Task: estimate the rev-vdW-DF2 result for the step with initial state cyclo[C(CH(CH2)2)CHCC(CH3)(O)CHCH]* and final state cyclo[C(CH(CH2)2)CCHC(CH3)(O)CCH]* + H* on Ru (10-15) (remark: this method missed its lab check).
Answer: Ea from the adsorbed reactant 0.78 eV

Task: estimate the rev-vdW-DF2 result for MoO3(a) → MoO2(a) + O(a) on the Mo(110) facet (remark: this method missed its lab check).
Answer: Ea from the adsorbed reactant 0.26 eV and transition-state energy referenced to the vapour-phase reactant -5.91 eV

Q: What does rev-vdW-DF2 give for CHCCCH2CHCO(a) → CHCCCH2CHC(a) + O(a) on the Rh(211) facet (remark: this method missed its lab check)?
A: The Ea from the adsorbed reactant is 0.90 eV.

Q: What does optB88-vdW//rev-vdW-DF2 give for the reaction CHCH(CH)O* → CHCH(C)O* + H* on Ir(211) (remark: the same calculation in rev-vdW-DF2 missed its lab check)?
A: The Ea from the adsorbed reactant is 0.83 eV.